DFT results

Within r2SCAN+rVV10, the reaction C5H7O2* + H2 → Hacac + H* at a full inhibitor layer of acetylacetone (enol) (bound by Hacac + OH* → C5H7O2* + H2O; 2.8 per nm²) on wurtzite-type CoO(0001) surface with a bridging OH coverage of 5.7 nm⁻² (model of the native oxide of Co) (1.40 nm² supercell) is found to have a product-state length of the newly formed H–Co bond of 1.59 Å.